First-principles data

Q: What does r²SCAN give for HfIn5Zr6 (space group #10)?
A: The color coordinate L* is 76, the CIELAB a* is 1, the b* value is 2 and the C*ab is 3.

Q: What does r²SCAN give for AlSc3Zr4 (space group #71)?
A: The color coordinate L* is 80, the CIELAB a* is 0.00, the b* value is -2 and the C*ab is 2.